Formula & Theory & Remark & E$_a$ from the adsorbed reactant [eV] \\
\hline
IrO(CH$_2$CHCHCH$_2$)* → Ir(CH$_2$CHCHCH$_2$)* + O* on Ir(211) & rev-vdW-DF2 & this method missed its lab check; the barrier may be far too high, as the path may not begin at the reactant's lowest pose & 0.68 \\
dissociation of adsorbed Ta(CH$_3$)I$_4$ into adsorbed TaI$_4$ and CH$_3$ on the Al-terminated Al$_3$Ta(110) surface & r²SCAN+rVV10//rev-vdW-DF2 & the same calculation in rev-vdW-DF2 missed its lab check & 0.51 \\